Computed values

a free-standing (101) film of 5 cation layers cut from tetragonal (P42/nmc) Hf0.5Zr0.5O2, indexed on a 3.6 × 3.6 × 5.2 Å cell, Hf and Zr in alternate planes, with 1 × (O added as a peroxide) on each face per 45 Å² cell | r2SCAN+rVV10 (remark: not checked against measurements; the k-mesh can miss a band edge) | χ (bulk CBM, two-surface average): 3.42 eV
unsupported 8-cation-layer (101) slab cleaved from ferroelectric o-HfO2 (Pca21), polar axis c, with 1 H2O taken up on each face per 36 Å² cell | r2SCAN+rVV10 (remark: not checked against measurements; it may have no barrier to the lower form; sensitive to the arrangement of H; only metastable; the k-mesh can miss a band edge) | electron affinity (EA) based on the bulk conduction band edge, on the face with positive polarisation charge: 0.96 eV | Eea relative to the bulk conduction-band edge (negatively polarised face): 3.23 eV
free-standing ZrO2 slab (parent phase: monoclinic P21/c, orientation: (001), cation layers: 6), with 1 × (O replaced by NH) on each face per 27 Å² cell | HSE06 on r2SCAN+rVV10 geometries (remark: not checked against measurements; sensitive to the arrangement of H; the k-mesh can miss a band edge) | χ (bulk CBM, two-surface average): 2.13 eV